With PBEsol, we obtain for tetragonal Li3TlTeSe2 (No. 123) a ρ of 4.677 g/cm3, an average nearest-neighbour interatomic distance of 2.791 Å, an a of 5.583 Å, a unit-cell parameter c of 5.818 Å, an average nearest-neighbor distance around Te (CN = 6) of 2.831 Å and an average nearest-neighbor distance around Se (CN = 6) of 2.831 Å.